YbRuIrSi2 (I-4m2) by r2SCAN -> formation energy -1.02 eV per atom
Nd2Cu2O5 (Pbam) by r²SCAN+U -> formation energy -2.40 eV per atom
Ni4Ge3As9 (Cm) by r2SCAN -> formation energy -0.16 eV per atom
Ca2CuAu3Ge4 (P-4m2) by r2SCAN -> formation energy -0.43 eV per atom
C14H18O7 (P21) by r²SCAN+rVV10 -> formation energy -0.39 eV per atom
FrCmSe4 (P4/nbm) by r²SCAN+rVV10 -> formation energy -1.30 eV per atom
KZnIn6 (P4/mmm) by r2SCAN -> formation energy -0.16 eV per atom
AuGa (I4/mcm) by r2SCAN -> formation energy -0.15 eV per atom